Calculated properties

[PBE+D3(BJ)] Ga2B3N4As [R3m]: a = 2.719 angstrom, unit-cell edge length c = 44.34 angstrom, density ρ = 5.314 g cm⁻³, average nearest-neighbour interatomic distance = 1.717 angstrom, minimum first-shell coordination distance d_min of Ga = 1.836 angstrom, longest center-to-vertex distance in the Ga coordination polyhedron = 2.013 angstrom
[DFT-PBE] Nb₂CN [Imma, #74], under uniaxial strain of +1% in the [100] direction: a = 4.473 angstrom, unit cell dimension b = 4.430 angstrom, unit-cell edge length c = 17.93 angstrom, density ρ = 7.921 g cm⁻³, average nearest-neighbour interatomic distance = 2.194 angstrom, minimum first-shell coordination distance d_min of C = 2.170 angstrom
[DFT-PBE] VRe7GeSi13 [Cm]: a = 23.29 angstrom, unit cell dimension b = 3.151 angstrom, unit-cell edge length c = 8.403 angstrom, lattice angle β of the conventional cell = 92.40 deg
[DFT-PBE] MoCr2Si6 [C222]: a = 4.505 angstrom, unit cell dimension b = 7.755 angstrom, unit-cell edge length c = 6.440 angstrom, density ρ = 5.439 g cm⁻³, average nearest-neighbour interatomic distance = 2.481 angstrom, minimum first-shell coordination distance d_min of Mo = 2.554 angstrom